DFT-r2SCAN gives Y3Au4Zn4 (space group Immm, no. 71) a heat of formation of -0.7 eV/atom.
DFT-r2SCAN gives Rb3NpGe2O8 (space group C2/m, no. 12) a cell volume per atom of 17 Å3/atom.
r2SCAN+U+rVV10 gives RbMgTiBr6 (space group C2/c, no. 15) a Mg NQCC (absolute value) of 0.516 MHz, a highest nuclear quadrupole resonance frequency of magnesium of 0.141 MHz, an electric field gradient Vzz at Ti of 8.77 ×10²¹ V/m², an EFG asymmetry parameter η at the Ti site of 0.31, a Ti NQCC (absolute value) of 52.4 MHz and a highest nuclear quadrupole resonance frequency of titanium of 11.1 MHz.
DFT-r2SCAN gives BaPbF6 (space group R-3m) an electron DOS effective mass of 0.74 m_0, an effective conduction band density of states (300 K) of 1.6e+19 cm⁻³, a valence-band hole effective mass of 3.4 m_0, a mdh* of 4.3 m_0, a valence-band effective DOS at room temperature of 2.2e+20 cm⁻³ and a valence-band separation Ev1 − Ev2 of 0.17 eV.
r2SCAN+U+rVV10 predicts that Fr2MnBr5 (space group I4mm, no. 107) has a NN Mn–Br separation of 2.48 Å and a NN Fr–Br separation of 3.77 Å.
DFT-r2SCAN predicts that Mg3InGa8 (space group P3m1, no. 156) has a free-carrier plasma energy without interband screening of 6.94 eV, a lowest bare plasma energy over all polarisations of 4.86 eV, a lowest plasmon energy ħω_pl of 13.12 eV, a plasmonic quality factor −ε1/ε2 at 633 nm of 1.4, an absorptance averaged over the solar spectrum in the opaque limit of 14 % and a fraction of daylight transmitted by a 10-nm-thick film of 9 %.
r2SCAN+SOC predicts that ordered PbI0.75Br1.25 (space group P3m1, no. 156) has a valence-band spin splitting Δv of 45 meV, a valence-band spin-splitting strength αv of 0.42 eV Å and a conduction-band spin splitting Δc of 0.00 meV.
DFT-r2SCAN predicts that SrCu4Zn4 (space group I4/m, no. 87) has a bandwidth of hyperbolic dispersion of 0.00 eV and a ⟨ε2^inter⟩ (800–2500 nm) of 41.
DFT-r2SCAN gives SrPd2Ag10 (space group Fmmm, no. 69) a ⟨q_Bader⟩(Sr) of 1.45 e, a ⟨q_Bader⟩(Pd) of -0.34 e and a ⟨q_Bader⟩(Ag) of -0.08 e.
DFT-HSE06 gives FrRbTe4 (space group P4/mmm) a calculated Eg^SOC of 0.00 eV.
r2SCAN+U predicts that Ag2MnO2(PO4) (space group C2/m, no. 12) has a slope of ln(magnetic moment) vs. ln(volume) of 0.55 and a bulk modulus (K) of 68.9 GPa.
DFT-r2SCAN predicts that Mg8Ir2Pt (space group Immm, no. 71) has an imaginary dielectric function ε2 (interband only) at 3 eV of 10 and an imaginary dielectric function ε2 (interband only) at 5 eV of 3.4.
DFT-r2SCAN predicts that RbPu4O12 (space group C2/m, no. 12) has a net magnetization of 0.5 μB/atom.
DFT-r2SCAN predicts that Li2AuNpO6 (space group C2/m, no. 12) has an E_hull of 28 meV per atom, a cohesive energy of 4.75 eV/atom, a calculated density of 7.17 g cm⁻³ and a heat of formation with spin-orbit effects included of -2.001 eV/atom.
DFT-r2SCAN gives MnGa2S4 (space group Pm, no. 6) a Néel transition temperature of 90 K, a mean-field estimate of the ordering temperature of 270 K, a Weiss temperature of -304 K, a magnon bandwidth of 30 meV, a maximum spin-wave velocity of 16 km/s and a minimum spin-wave velocity of 4.0 km/s. In experiments on MnGa2S4 (alpha, monoclinic, C2/c), the Néel temperature is 23.5 K and the Curie-Weiss temperature is -50 K.
DFT-r2SCAN predicts that SrNiPt (space group P63/mmc, no. 194) has a bulk modulus K of 84 GPa.